Formula  Case  Functional  Remark  ¹⁷O quadrupole coupling C_Q (eQV_zz/h) [MHz]
amorphous InGaZnO4 of low density (5.24 g/cm³)  O atom (bonded to 3 In and 1 Zn; 3.76 Å from the defect) at an O vacancy holding one H (charge -1; as H on metal; the missing O was bonded to 1 In, 1 Ga and 1 Zn; nearest metals Ga at 1.8 Å, Zn at 2.1 Å, In at 2.3 Å, Zn at 2.9 Å and Zn at 3.2 Å)  LAK on r2SCAN geometries  such values missed their lab check; a learned potential made the glass; it may ionize in a larger cell; metals trap two of the electrons, and in HSE06 such forms are almost never as stable as charge +1  3.57